Within r2SCAN+SOC, the (1 1 0) cubic HfAuCuIn surface [#216] (6.9 Å thick film) (remark: doubtful: it includes the strain energy of another functional's geometry) is found to have an E_surf of 1.3 J m-2.
Within r2SCAN+rVV10, the (100) surface of Y4InSe3 [I4/mmm] (5.8 Å film) is found to have an E_surf of 0.8 J m-2.
Within GAM, the (110) surface of VSnO4 [I41md] (4.6 Å film) (remark: doubtful: it includes the strain energy of another functional's geometry) is found to have an E_surf of 0.6 J m-2.
the (1 0 0) orthorhombic KNa4I5 surface [#71] (6.9 Å thick film) was studied in DFT-PBEsol, where its E_surf equals 0.2 J m-2.
Within DFT-PBEsol, the (1 0 0) orthorhombic CaZn2GaAl surface [#44] (10.2 Å thick film) is found to have an E_surf of 1.2 J m-2.
the (1 0 0) tetragonal niobium tetratelluride surface [#124] (6.5 Å thick film) was studied in DFT-r2SCAN, where its E_surf equals 0.1 J m-2.
Within DFT-r2SCAN, the (110) surface of monoclinic AlNbO4 [C2/m] (3.6 Å film) is found to have an E_surf of 0.9 J m-2.
Within DFT-r2SCAN, the (0 1 0) orthorhombic KNaC2 surface [#62] (10.9 Å thick film) is found to have an E_surf of 0.5 J m-2.
The (100) surface of Mg4NiO5 [C2/m] (12.8 Å film) was studied in r2SCAN+rVV10 (remark: doubtful: it includes the strain energy of another functional's geometry), where its E_surf equals 3.6 J m-2.
the (1 0 0) tetragonal ScAl2Si surface [#119] (7.7 Å thick film) was studied in r2SCAN+D3(BJ), where its E_surf equals 1.6 J m-2.
the (1 0 0) tetragonal Fe2NiGa surface [#139] (5.2 Å thick film) was studied in BEEF-vdW (remark: doubtful: it includes the strain energy of another functional's geometry), where its E_surf equals 1.9 J m-2.
Within MACE-MPA-0 (machine-learned potential), the (1 0 0) orthorhombic In2Ga3P4As surface [#44] (8.0 Å thick film) is found to have an E_surf of 0.6 J m-2.
Within PET-MAD-S 1.6 (machine-learned potential), the (100) surface of Nb3Ru4Cu [I4/mmm] (8.8 Å film) is found to have an E_surf of 2.4 J m-2.
The (11-20) surface of YScPd2Ga2 [P-3m1] (8.8 Å film) was studied in DFT-HSE06 (remark: doubtful: it includes the strain energy of another functional's geometry), where its E_surf equals 1.6 J m-2.
Within r2SCAN+SOC, the (11-20) trigonal HgZn3Se4 surface [#156] (10.1 Å thick film) (remark: doubtful: it includes the strain energy of another functional's geometry) is found to have an E_surf of 0.3 J m-2.
the (1 0 0) orthorhombic Mg3Ag3Zn2 surface [#71] (5.0 Å thick film) was studied in DFT-r2SCAN, where its E_surf equals 1.1 J m-2.
Within SevenNet-0 (machine-learned potential), the (0 0 1) tetragonal HfTi4N4 surface [#87] (4.2 Å thick film) is found to have an E_surf of 1.4 J m-2.
the (1 1 0) tetragonal Ni3AuZn2 surface [#123] (5.9 Å thick film) was studied in PET-OMat-S (machine-learned potential), where its E_surf equals 1.4 J m-2.
the (1 1 0) tetragonal Ti3Ru surface [#123] (4.3 Å thick film) was studied in DFT-r2SCAN, where its E_surf equals 2.0 J m-2.
Within r2SCAN+D3(BJ), the (11-20) surface of KRhSe2 [R3m] (3.8 Å film) is found to have an E_surf of 0.7 J m-2.
The (110) surface of Mg3PdZn [C2/m] (8.7 Å film) was studied in HSEsol (remark: doubtful: it includes the strain energy of another functional's geometry), where its E_surf equals 1.0 J m-2.
Within DFT-r2SCAN, the (0 1 0) orthorhombic germanium disulphide surface [#43] (20.7 Å thick film) is found to have an E_surf of 0.3 J m-2.
Within PET-OMAD-S (machine-learned potential), the (10-10) hexagonal ScZn2 surface [#194] (13.5 Å thick film) is found to have an E_surf of 1.4 J m-2.
Within DFT-PBEsol, the (1 0 1) tetragonal La6Sn3O2 surface [#139] (14.3 Å thick film) is found to have an E_surf of 0.8 J m-2.